Simulation summary

La2Pd2Sn in No. 127, at the lattice parameters of U2Pd2Sn by r2SCAN => DOS near E_F (about ±0.2 eV) 0.524 states/eV per atom
TiMnFePt in No. 47 by LDA => DOS near E_F (about ±0.2 eV) 1.015 states/eV per atom, ⟨v_F⟩ 2.574 10⁵ m/s, spin polarisation near the Fermi level -14.17 %, largest on-site spin moment 2.642 μ_B
Hf5Ir4Co in P4/mmm by HSE12s (remark: not the ground state) => DOS near E_F (about ±0.2 eV) 0.485 states/eV per atom, spin polarisation near the Fermi level 4.06 %, largest on-site spin moment 1.988 μ_B
beta-PdCu by MS1 => DOS near E_F (about ±0.2 eV) 1.023 states/eV per atom, ⟨v_F⟩ 3.072 10⁵ m/s
AsSb2Te4 in No. 166 by LDA => DOS near E_F (about ±0.2 eV) 0.524 states/eV per atom
In2HgTe2 in P21/m by LDA => DOS near E_F (about ±0.2 eV) 0.381 states/eV per atom
MoMnIrGe in No. 216 by WC (remark: doubtful) => DOS near E_F (about ±0.2 eV) 0.327 states/eV per atom, ⟨v_F⟩ 3.440 10⁵ m/s, spin polarisation near the Fermi level 45.83 %, largest on-site spin moment 2.608 μ_B
MnRh5Cu2 in No. 139, (100) biaxial strain, ε = +0.8% by HSE06 => DOS near E_F (about ±0.2 eV) 0.628 states/eV per atom, spin polarisation near the Fermi level 28.28 %, largest on-site spin moment 4.256 μ_B, elastic strain energy 1.176 meV per atom, mean biaxial stress (tension positive) 1.794 GPa